Computed values

optB88-vdW predicts that BaAg2Al [R-3m, No. 166] has an average DOS within approximately ±0.2 eV of the Fermi level of 0.568 states/eV per atom and a mean Fermi speed of 5.700 10⁵ m/s. DFT-PBEsol predicts that a (001) film of TiGe (about 9 Å thick) has an average DOS within approximately ±0.2 eV of the Fermi level of 0.504 states/eV per atom. DFT-PBEsol gives the (100) surface of Pu2Rh2In [P4/mbm] (11.1 Å film) an average DOS within approximately ±0.2 eV of the Fermi level of 2.985 states/eV per atom, a spin polarization near EF of 79.60 % and a max. atomic spin moment ms of 4.856 μ_B. DFT-HSE06 predicts that a (100)-oriented surface of ZrCd [P4/nmm, No. 129] (9.2 Å thick film) has an average DOS within approximately ±0.2 eV of the Fermi level of 0.759 states/eV per atom. DFT-r2SCAN gives Cu2Al5 [I4/mmm, No. 139] an average DOS within approximately ±0.2 eV of the Fermi level of 0.346 states/eV per atom. DFT-r2SCAN gives a (010)-oriented surface of Pt3Cu2In [Cmmm, No. 65] (18.1 Å thick film) an average DOS within approximately ±0.2 eV of the Fermi level of 0.371 states/eV per atom. HSEsol gives a (100) film of MgZrSb (about 11 Å thick (on the ordered crystal's own axes), with Zn for the outermost Mg) an average DOS within approximately ±0.2 eV of the Fermi level of 0.274 states/eV per atom. DFT-r2SCAN predicts that La6Co2Pd [P-31m, No. 162] has an average DOS within approximately ±0.2 eV of the Fermi level of 0.947 states/eV per atom. r2SCAN+SOC predicts that Sc3Zn2Ga [P4/mmm, No. 123] has an average DOS within approximately ±0.2 eV of the Fermi level of 0.701 states/eV per atom. DFT-PBEsol predicts that a (101)-oriented surface of Y5PtAu4 [P4/mmm, No. 123] (3.5 Å thick film) has an average DOS within approximately ±0.2 eV of the Fermi level of 1.359 states/eV per atom. DFT-r2SCAN gives a (11-20)-oriented surface of FeNi6 [R-3, No. 148] (9.8 Å thick film) an average DOS within approximately ±0.2 eV of the Fermi level of 0.994 states/eV per atom, a spin polarization near EF of -69.90 % and a max. atomic spin moment ms of 3.213 μ_B. BLYP gives La3In2Ga2 [C2/m] an average DOS within approximately ±0.2 eV of the Fermi level of 0.830 states/eV per atom.